Computed values

Calculations on Ga5N2As3 (R3m) (at 6 GPa) with r2SCAN meta-GGA yield a lattice parameter a of 3.619 Å, a c-axis length of 44.76 Å, a density of 5.900 g/cm3, an avg. NN distance r_NN of 2.138 Å, a minimum first-shell coordination distance d_min of Ga of 1.915 Å and a longest Ga–X distance (X = first-shell neighbor) of 2.393 Å. With r2SCAN meta-GGA, we obtain for tetragonal Sr2AlO3H (I4mm) a lattice parameter a of 3.754 Å, a c-axis length of 12.84 Å, a density of 4.611 g/cm3 and an avg. NN distance r_NN of 2.128 Å. Calculations on orthorhombic Ti3GaC (Cmcm) (-1.6% [001] uniaxial strain) with r2SCAN meta-GGA yield a lattice parameter a of 3.142 Å, a b-axis lattice constant of 10.72 Å, a c-axis length of 8.267 Å, a density of 5.373 g/cm3, an avg. NN distance r_NN of 2.225 Å and a minimum first-shell coordination distance d_min of Ti of 2.109 Å. Calculations on Ga4NAs2Sb (I-42m) with r2SCAN meta-GGA yield a lattice parameter a of 5.519 Å, a c-axis length of 10.72 Å, a density of 5.740 g/cm3 and an avg. NN distance r_NN of 2.195 Å.